{"compound": "HfSiO4", "space_group": "F-43m", "expt.": "HfSiO4 (amorphous): band gap 6.0 eV", "method": "hybrid DFT (HSE06)", "calculated band gap [eV]": 7.34}
{"compound": "Ti3SiO8", "space_group": "P2/m", "system": "ε_biax = -3.6% in the (001) plane, all other strains zero", "method": "DFT (PBEsol)", "remark": "doubtful", "mean electron effective mass [m_e]": 1.03}
{"compound": "CuH4CoO4", "space_group": "P-1", "method": "rVV10", "volume [Å³/atom]": 8.3}
{"compound": "CuS2", "space_group": "Pa-3", "system": "-3% uniaxial strain along [111], other dimensions held", "method": "DFT (r2SCAN)", "mean distance to the nearest neighbour [Å]": 2.143, "shortest distance from Cu to its first shell of neighbours [Å]": 2.413, "longest distance from Cu to its first shell of neighbours [Å]": 2.441}
{"compound": "AlInO3", "space_group": "R3c", "method": "PET-OMat-S (machine-learned potential)", "volume [Å³/atom]": 10.5}
{"compound": "Na2NbBiO6", "space_group": "R-3", "method": "MACE-MPA-0 (machine-learned potential)", "shear modulus (Hill average) [GPa]": 49.24, "Young's modulus (Hill average) [GPa]": 129.6, "elastic constant C11 [GPa]": 216.4, "elastic constant C12 [GPa]": 74.51, "elastic constant C13 [GPa]": 77.41, "elastic constant C33 [GPa]": 173.4}
{"compound": "Al2AsSb", "space_group": "P3m1", "method": "DFT (PBEsol)", "elastic constant C33 [GPa]": 126.3, "elastic constant C44 [GPa]": 25.68}
{"compound": "Sr2TiSnO6", "space_group": "P4/mmm", "system": "+0.5% strain applied along the [100] axis", "method": "rigid-ion Morse (force field)", "volume [Å³/atom]": 12.8}
{"compound": "ordered AgTa0.5Nb0.5O3", "space_group": "R3", "system": "+2% (0001) biaxial strain", "method": "rev-vdW-DF2", "energy relative to the unstrained cell [meV/atom]": 7.044, "mean in-plane stress, positive in tension [GPa]": 4.497}
{"compound": "Au2Cu2In3Sn", "space_group": "Pmm2", "system": "+1% (001) biaxial strain", "method": "DFT (PBE)", "density of states within about 0.2 eV of the Fermi level [states/eV per atom]": 0.342, "energy relative to the unstrained cell [meV/atom]": 1.017, "mean in-plane stress, positive in tension [GPa]": 0.804}
{"compound": "Al4SbAs3", "space_group": "P-43m", "system": "+0.75% biaxial strain in the (001) plane", "method": "PET-OMAD-S+D3(BJ) (machine-learned potential)", "volume [Å³/atom]": 23.8}
{"compound": "AgAu3O2", "space_group": "R-3m", "method": "DFT (PBEsol)", "remark": "doubtful", "mean electronic relative permittivity": 10.42, "long-wavelength refractive index (mean over directions)": 3.228}